Relaxed structures from a DFT study of Ni on Ga's site at the As core of the Lomer edge dislocation in GaAs (F-43m)

They can include metastable forms and reference structures, such as a clean host or a free molecule. Learned potentials proposed many of the starting structures, and made any amorphous part.

The defect in the dipole's cell (As280Ga279Ni, charge -1, net moment 2 μB), relaxed in r2SCAN:
560
Lattice="19.9079 -20.1493 -2.0116 19.9108 20.1493 1.9971 0 0 16.0337" pbc="T T T"
Ga 19.944 -18.002 -0.007
As 22.04 -16.566 -0.008
As 18.066 -16.512 -0.007
Ga 24.431 -12.283 -0.009
Ga 20.438 -12.249 -0.008
Ga 16.542 -12.141 -0.006
Ga 12.626 -11.98 -0.005
As 26.51 -10.884 -0.01
As 18.53 -10.753 -0.006
As 22.452 -10.812 -0.009
As 10.608 -10.679 -0.004
As 14.634 -10.679 -0.005
Ga 8.633 -6.677 -0.003
Ga 12.597 -6.677 -0.005
Ga 16.5 -6.563 -0.006
Ga 20.372 -6.473 -0.009
Ga 24.382 -6.465 -0.01
Ga 28.468 -6.377 -0.012
Ga 32.575 -6.376 -0.011
As 10.615 -5.363 -0.004
As 6.728 -5.225 -0.003
As 14.504 -5.226 -0.004
As 18.358 -5.037 -0.007
As 22.322 -5.027 -0.009
As 26.36 -4.975 -0.01
As 34.689 -4.973 -0.012
As 30.523 -4.855 -0.01
Ga 9.402 -1.237 -0.004
Ga 11.837 -1.237 -0.003
Ga 5.554 -0.822 -0.001
Ga 15.69 -0.82 -0.005
Ga 1.539 -0.743 0
Ga 19.717 -0.731 -0.002
Ga 23.782 -0.664 0.009
Ga 37.32 -0.697 -0.013
Ga 27.776 -0.619 -0.02
Ga 33.223 -0.616 -0.01
As 25.671 0.854 0.107
As 19.553 -19.404 1.997
Ga 18.287 -15.095 1.997
Ga 22.255 -15.141 1.996
As 20.326 -13.673 1.996
As 24.345 -13.738 1.995
As 16.471 -13.519 1.998
Ga 18.531 -9.358 1.998
Ga 22.456 -9.365 1.995
Ga 26.5 -9.392 1.994
Ga 30.523 -9.401 1.993
Ga 10.612 -9.337 2
Ga 14.625 -9.333 1.999
As 8.605 -8.018 2.001
As 12.621 -8.02 2
As 16.577 -7.933 1.999
As 20.472 -7.898 1.997
As 24.465 -7.928 1.995
As 28.511 -7.876 1.994
Ga 10.617 -4.03 2.001
Ga 6.847 -3.864 2.001
Ga 14.391 -3.863 2
Ga 18.17 -3.621 1.997
Ga 22.143 -3.592 1.995
Ga 26.232 -3.513 1.994
Ga 34.82 -3.516 1.992
Ga 30.496 -3.354 1.993
As 8.793 -2.512 2
As 12.442 -2.514 2.001
As 5.122 -2.215 2.003
As 16.116 -2.215 1.998
As 20.058 -2.148 1.997
As 24.069 -2.123 1.995
As 36.989 -2.118 1.991
As 28.226 -2.014 1.994
As 32.819 -2.023 1.992
Ga 8.184 1.911 2.002
Ga 13.057 1.911 1.999
Ga 4.052 2.098 2.004
Ga 17.191 2.104 1.997
Ga 21.243 2.189 1.997
Ni 25.014 2.164 1.994
Ga 35.912 2.208 1.991
Ga 28.735 2.677 1.994
Ga 32.239 2.685 1.992
As 10.616 3.106 2.001
As 6.239 3.467 2.002
As 14.996 3.469 1.999
As 19.104 3.59 1.998
As 23.127 3.661 1.999
As 26.639 3.801 1.994
As 34.267 3.933 1.992
As 30.49 4.265 1.993
Ga 8.599 7.719 2.001
Ga 12.632 7.719 2
Ga 16.708 7.868 1.999
Ga 20.694 7.905 1.997
Ga 24.595 7.996 1.996
Ga 28.505 8.158 1.994
As 10.615 9.243 2.001
As 14.627 9.267 2
As 18.682 9.344 1.999
As 22.61 9.394 1.996
As 26.5 9.466 1.995
Ga 24.645 13.583 1.995
Ga 16.76 13.683 1.999
Ga 20.773 13.672 1.997
As 18.822 15.122 1.998
As 22.787 15.111 1.997
As 25.664 0.855 3.883
Ga 26.66 5.254 3.943
Ga 19.947 -18.003 4.001
As 22.043 -16.565 4
As 18.071 -16.511 4.001
Ga 24.431 -12.283 3.999
Ga 20.438 -12.249 4.001
Ga 16.542 -12.141 4.002
Ga 12.625 -11.983 4.001
As 26.51 -10.884 3.998
As 18.53 -10.753 4.002
As 22.452 -10.812 3.999
As 10.604 -10.685 4
As 14.633 -10.681 4.002
Ga 8.633 -6.677 4.005
Ga 12.598 -6.677 4.004
Ga 16.5 -6.563 4.003
Ga 20.373 -6.473 4.001
Ga 24.383 -6.465 3.999
Ga 28.468 -6.377 3.999
Ga 32.575 -6.376 3.997
As 10.615 -5.363 4.005
As 6.728 -5.225 4.006
As 14.504 -5.226 4.004
As 18.358 -5.037 4.001
As 22.323 -5.027 4
As 26.361 -4.975 3.998
As 34.69 -4.973 3.997
As 30.523 -4.855 3.997
Ga 9.402 -1.237 4.005
Ga 11.837 -1.237 4.005
Ga 5.554 -0.822 4.007
Ga 15.689 -0.82 4.002
Ga 1.539 -0.742 4.008
Ga 19.715 -0.731 3.996
Ga 23.78 -0.667 3.983
Ga 37.32 -0.697 3.994
Ga 27.773 -0.616 4.006
Ga 33.223 -0.616 3.994
As 7.751 0.529 4.006
As 13.487 0.528 4.003
As 3.677 0.694 4.008
As 17.565 0.696 3.999
As 21.608 0.752 3.989
As 35.427 0.818 3.994
As 29.277 1.327 3.989
As 31.763 1.346 3.996
Ga 10.616 4.633 4.005
Ga 6.401 4.91 4.006
Ga 14.831 4.912 4.003
Ga 18.884 5.013 3.998
Ga 22.828 5.063 3.971
Ga 34.366 5.306 3.995
Ga 30.513 5.572 3.99
As 8.58 6.213 4.005
As 12.65 6.213 4.004
As 16.791 6.415 4.003
As 20.8 6.494 4.006
As 24.663 6.622 3.998
As 28.491 6.812 3.988
As 32.525 6.832 3.994
Ga 14.638 10.757 4.004
Ga 18.684 10.785 4.004
Ga 22.611 10.785 3.999
Ga 26.514 10.811 3.997
As 16.674 12.223 4.004
As 20.67 12.25 4.002
As 24.563 12.215 4
As 12.628 12.275 4.005
Ga 22.982 16.523 4.001
Ga 19.009 16.554 4.002
As 21.093 18.001 4.001
Ga 25.151 2.173 5.936
As 19.553 -19.404 6.006
Ga 18.289 -15.095 6.005
Ga 22.256 -15.141 6.005
As 20.327 -13.672 6.005
As 24.346 -13.738 6.004
As 16.474 -13.518 6.007
Ga 18.53 -9.359 6.006
Ga 22.455 -9.365 6.004
Ga 26.5 -9.393 6.003
Ga 10.61 -9.341 6.005
Ga 14.625 -9.334 6.006
As 8.606 -8.019 6.01
As 12.619 -8.022 6.006
As 16.577 -7.933 6.007
As 20.471 -7.899 6.005
As 24.465 -7.929 6.003
As 28.512 -7.877 6.002
Ga 10.618 -4.03 6.009
Ga 6.847 -3.864 6.01
Ga 14.39 -3.864 6.008
Ga 18.17 -3.621 6.004
Ga 22.145 -3.583 5.997
Ga 26.23 -3.517 6.003
Ga 34.823 -3.516 6
Ga 30.511 -3.36 6.003
As 8.794 -2.512 6.009
As 12.442 -2.514 6.009
As 5.122 -2.215 6.011
As 16.115 -2.215 6.006
As 20.058 -2.144 6.001
As 24.075 -2.106 5.993
As 36.989 -2.117 5.999
As 28.231 -2.026 6
As 32.822 -2.022 5.999
Ga 8.185 1.911 6.01
Ga 13.058 1.91 6.007
Ga 4.053 2.098 6.012
Ga 17.192 2.1 6.003
Ga 21.214 2.149 5.993
Ga 35.919 2.207 5.998
Ga 28.787 2.673 5.984
Ga 32.256 2.681 5.997
As 10.617 3.106 6.009
As 6.24 3.467 6.011
As 14.998 3.468 6.006
As 19.108 3.585 6.002
As 23.088 3.638 5.979
As 26.766 3.928 5.987
As 34.279 3.933 6
As 30.521 4.274 5.998
Ga 8.6 7.719 6.01
Ga 12.633 7.718 6.009
Ga 16.709 7.867 6.008
Ga 20.697 7.905 6.009
Ga 24.597 7.999 5.997
Ga 28.499 8.151 5.991
As 10.616 9.242 6.009
As 14.629 9.266 6.009
As 18.684 9.343 6.01
As 22.611 9.393 6.004
As 26.501 9.467 6.003
Ga 24.645 13.583 6.003
Ga 16.76 13.683 6.009
Ga 20.773 13.672 6.006
As 18.823 15.122 6.007
As 22.787 15.111 6.005
Ga 19.947 -18.003 8.01
As 22.043 -16.566 8.009
As 18.071 -16.512 8.01
Ga 24.431 -12.284 8.008
Ga 20.439 -12.249 8.009
Ga 16.544 -12.141 8.011
Ga 12.627 -11.982 8.012
As 26.511 -10.885 8.007
As 18.531 -10.753 8.011
As 22.453 -10.812 8.008
As 10.61 -10.679 8.013
As 14.635 -10.679 8.012
Ga 8.634 -6.678 8.014
Ga 12.596 -6.68 8.012
Ga 16.5 -6.563 8.011
Ga 20.374 -6.47 8.007
Ga 24.38 -6.467 8.007
Ga 28.469 -6.379 8.007
Ga 32.578 -6.378 8.006
As 10.616 -5.363 8.013
As 6.729 -5.225 8.014
As 14.503 -5.227 8.012
As 18.358 -5.035 8.009
As 22.324 -5.021 8.004
As 26.359 -4.977 8.007
As 34.69 -4.973 8.005
As 30.525 -4.857 8.006
Ga 9.402 -1.237 8.013
Ga 11.837 -1.237 8.013
Ga 5.554 -0.822 8.015
Ga 15.687 -0.821 8.01
Ga 1.539 -0.743 8.016
Ga 19.706 -0.739 8.007
Ga 23.743 -0.696 8.003
Ga 37.319 -0.697 8.003
Ga 27.818 -0.624 8.003
Ga 33.224 -0.619 8.003
As 7.751 0.529 8.015
As 13.487 0.529 8.011
As 3.677 0.694 8.017
As 17.563 0.696 8.008
As 21.598 0.748 8.004
As 25.632 0.821 7.992
As 35.426 0.818 8.003
As 29.279 1.344 8.001
As 31.766 1.347 8.004
Ga 10.618 4.633 8.013
Ga 6.403 4.91 8.015
Ga 14.836 4.91 8.011
Ga 18.892 5.005 8.007
Ga 22.86 5.037 7.994
Ga 26.676 5.29 7.997
Ga 34.369 5.306 8.004
Ga 30.521 5.572 8.002
As 8.582 6.213 8.014
As 12.653 6.212 8.012
As 16.799 6.411 8.011
As 20.821 6.472 8.007
As 24.666 6.626 8.005
As 28.51 6.829 8.004
As 32.531 6.835 8.004
Ga 10.616 10.747 8.014
Ga 14.64 10.756 8.013
Ga 18.686 10.784 8.014
Ga 22.613 10.785 8.008
Ga 26.515 10.81 8.007
As 16.676 12.222 8.013
As 20.672 12.249 8.011
As 24.565 12.215 8.008
As 12.629 12.274 8.013
Ga 22.982 16.524 8.009
Ga 19.01 16.554 8.011
As 21.093 18.001 8.009
As 19.553 -19.404 10.014
Ga 18.289 -15.095 10.014
Ga 22.256 -15.141 10.013
As 20.327 -13.673 10.013
As 24.346 -13.738 10.012
As 16.474 -13.519 10.015
Ga 18.532 -9.356 10.015
Ga 22.455 -9.365 10.012
Ga 26.5 -9.394 10.011
Ga 10.61 -9.341 10.021
Ga 14.625 -9.334 10.016
As 8.606 -8.019 10.018
As 12.62 -8.022 10.018
As 16.577 -7.932 10.016
As 20.473 -7.895 10.013
As 24.464 -7.929 10.011
As 28.512 -7.878 10.01
Ga 10.618 -4.03 10.017
Ga 6.847 -3.864 10.018
Ga 14.39 -3.863 10.016
Ga 18.168 -3.622 10.014
Ga 22.14 -3.592 10.012
Ga 26.225 -3.52 10.011
Ga 34.824 -3.517 10.009
Ga 30.517 -3.362 10.01
As 8.794 -2.512 10.017
As 12.442 -2.513 10.017
As 5.122 -2.215 10.02
As 16.115 -2.215 10.015
As 20.056 -2.145 10.014
As 24.067 -2.114 10.012
As 36.989 -2.117 10.008
As 28.225 -2.022 10.011
As 32.823 -2.022 10.009
Ga 8.185 1.91 10.019
Ga 13.058 1.91 10.016
Ga 4.053 2.098 10.021
Ga 17.19 2.098 10.014
Ga 21.204 2.142 10.013
Ga 25.137 2.196 10.013
Ga 35.92 2.206 10.007
Ga 28.791 2.675 10.011
Ga 32.256 2.681 10.009
As 10.618 3.106 10.017
As 6.24 3.467 10.019
As 14.999 3.467 10.016
As 19.106 3.584 10.014
As 23.078 3.636 10.014
As 26.77 3.93 10.011
As 34.279 3.933 10.009
As 30.522 4.276 10.01
Ga 8.601 7.718 10.018
Ga 12.635 7.717 10.017
Ga 16.714 7.864 10.015
Ga 20.708 7.89 10.014
Ga 24.597 7.997 10.012
Ga 28.507 8.16 10.011
As 10.618 9.241 10.017
As 14.632 9.264 10.016
As 18.693 9.334 10.015
As 22.612 9.392 10.013
As 26.502 9.466 10.012
Ga 24.646 13.583 10.012
Ga 16.761 13.684 10.016
Ga 20.774 13.673 10.014
As 18.823 15.122 10.015
As 22.788 15.111 10.013
Ga 19.948 -18.003 12.018
As 22.043 -16.566 12.017
As 18.071 -16.512 12.018
Ga 24.431 -12.284 12.016
Ga 20.438 -12.249 12.018
Ga 16.542 -12.141 12.02
Ga 12.625 -11.983 12.023
As 26.51 -10.885 12.015
As 18.53 -10.753 12.018
As 22.452 -10.812 12.016
As 10.604 -10.685 12.026
As 14.633 -10.68 12.02
Ga 8.633 -6.677 12.023
Ga 12.598 -6.676 12.021
Ga 16.501 -6.561 12.02
Ga 20.374 -6.469 12.019
Ga 24.381 -6.467 12.015
Ga 28.469 -6.379 12.014
Ga 32.579 -6.379 12.012
As 10.615 -5.363 12.021
As 6.728 -5.225 12.022
As 14.504 -5.225 12.021
As 18.359 -5.035 12.019
As 22.325 -5.02 12.021
As 26.359 -4.977 12.015
As 34.691 -4.974 12.013
As 30.526 -4.858 12.013
Ga 9.402 -1.238 12.022
Ga 11.837 -1.238 12.022
Ga 5.554 -0.822 12.024
Ga 15.687 -0.821 12.02
Ga 1.539 -0.743 12.025
Ga 19.706 -0.739 12.021
Ga 23.743 -0.697 12.021
Ga 37.319 -0.698 12.012
Ga 27.818 -0.624 12.019
Ga 33.224 -0.619 12.015
As 7.751 0.529 12.023
As 13.487 0.528 12.02
As 3.677 0.694 12.025
As 17.563 0.695 12.019
As 21.598 0.748 12.022
As 25.632 0.82 12.034
As 35.427 0.818 12.012
As 29.279 1.344 12.02
As 31.766 1.347 12.015
Ga 10.618 4.632 12.022
Ga 6.403 4.91 12.023
Ga 14.836 4.909 12.021
Ga 18.892 5.005 12.022
Ga 22.861 5.037 12.033
Ga 26.677 5.29 12.026
Ga 34.369 5.306 12.014
Ga 30.521 5.571 12.018
As 8.582 6.212 12.022
As 12.654 6.212 12.021
As 16.799 6.411 12.02
As 20.822 6.472 12.021
As 24.667 6.626 12.019
As 28.51 6.829 12.018
As 32.531 6.834 12.014
Ga 10.617 10.746 12.021
Ga 14.641 10.755 12.02
Ga 18.686 10.783 12.017
Ga 22.613 10.785 12.018
Ga 26.515 10.81 12.017
As 16.676 12.222 12.018
As 20.672 12.249 12.017
As 24.565 12.215 12.016
As 12.631 12.272 12.02
Ga 22.982 16.523 12.018
Ga 19.01 16.554 12.019
As 21.093 18.001 12.018
As 19.553 -19.405 14.023
Ga 18.287 -15.095 14.023
Ga 22.255 -15.141 14.022
As 20.325 -13.673 14.022
As 24.344 -13.738 14.02
As 16.471 -13.519 14.024
Ga 18.53 -9.359 14.022
Ga 22.455 -9.365 14.02
Ga 26.5 -9.393 14.019
Ga 30.524 -9.402 14.018
Ga 10.612 -9.337 14.026
Ga 14.625 -9.333 14.024
As 8.605 -8.019 14.027
As 12.621 -8.019 14.025
As 16.577 -7.933 14.024
As 20.471 -7.899 14.021
As 24.465 -7.929 14.02
As 28.511 -7.877 14.019
Ga 10.618 -4.03 14.026
Ga 6.847 -3.864 14.027
Ga 14.391 -3.862 14.025
Ga 18.17 -3.62 14.024
Ga 22.146 -3.583 14.027
Ga 26.229 -3.516 14.018
Ga 34.823 -3.517 14.018
Ga 30.513 -3.362 14.016
As 8.794 -2.512 14.026
As 12.442 -2.514 14.026
As 5.122 -2.215 14.028
As 16.116 -2.214 14.024
As 20.058 -2.143 14.027
As 24.075 -2.106 14.032
As 36.99 -2.117 14.017
As 28.232 -2.027 14.02
As 32.822 -2.022 14.019
Ga 8.185 1.911 14.028
Ga 13.058 1.91 14.025
Ga 4.053 2.098 14.029
Ga 17.192 2.1 14.025
Ga 21.214 2.149 14.033
Ga 35.919 2.206 14.017
Ga 28.787 2.673 14.037
Ga 32.256 2.681 14.022
As 10.618 3.106 14.026
As 6.24 3.467 14.027
As 14.998 3.468 14.025
As 19.108 3.585 14.027
As 23.088 3.637 14.048
As 26.766 3.928 14.035
As 34.279 3.933 14.018
As 30.521 4.274 14.022
Ga 8.6 7.718 14.026
Ga 12.633 7.718 14.025
Ga 16.71 7.866 14.023
Ga 20.698 7.904 14.019
Ga 24.597 7.998 14.028
Ga 28.499 8.151 14.031
As 10.616 9.242 14.026
As 14.629 9.266 14.024
As 18.685 9.342 14.02
As 22.611 9.393 14.021
As 26.501 9.467 14.021
Ga 24.645 13.583 14.021
Ga 16.761 13.682 14.023
Ga 20.773 13.672 14.022
As 18.823 15.122 14.023
As 22.787 15.111 14.022
Ga 25.151 2.173 14.088
As 7.751 0.529 16.032
As 13.487 0.528 16.029
As 3.677 0.694 16.033
As 17.566 0.696 16.029
As 21.609 0.753 16.038
As 35.427 0.817 16.02
As 29.277 1.326 16.033
As 31.764 1.345 16.023
Ga 10.616 4.633 16.03
Ga 6.401 4.91 16.032
Ga 14.831 4.912 16.029
Ga 18.884 5.013 16.031
Ga 34.366 5.306 16.023
Ga 30.513 5.572 16.029
As 8.58 6.213 16.031
As 12.65 6.213 16.029
As 16.791 6.415 16.028
As 20.801 6.493 16.022
As 24.663 6.622 16.026
As 28.491 6.812 16.034
As 32.526 6.833 16.024
Ga 14.639 10.757 16.028
Ga 18.684 10.785 16.027
Ga 22.611 10.786 16.026
Ga 26.514 10.811 16.026
As 16.675 12.223 16.028
As 20.671 12.249 16.026
As 24.563 12.215 16.024
As 12.628 12.274 16.029
Ga 22.982 16.523 16.026
Ga 19.01 16.554 16.027
As 21.093 18.001 16.026
Ga 22.829 5.061 16.058
Ga 26.66 5.254 16.079
